Computed values

formula; symmetry; system; method; result
Ta2Ti2Ir3Rh; Fmmm; -; HLE17; density of states within about 0.2 eV of the Fermi energy 1.131 states/eV per atom
tetragonal AlCo2FeC; P4/mmm; (100)-plane biaxial strain: +1%; DFT-PBEsol; "density of states within about 0.2 eV of the Fermi energy 0.646 states/eV per atom; spin polarisation in the vicinity of the Fermi level -28.31 %; highest spin magnetic moment among all atomic sites 0.461 Bohr magnetons; strain energy 3.431 meV atom⁻¹; direction-averaged in-plane stress σip (positive for tension) 5.487 GPa"
cubic CuNb3; Pm-3n; -; MS2; density of states within about 0.2 eV of the Fermi energy 1.327 states/eV per atom
B2 cobalt monoaluminide; Pm-3m; -; HSE03; "density of states within about 0.2 eV of the Fermi energy 0.225 states/eV per atom; ⟨vF⟩ 3.406 10⁵ m/s"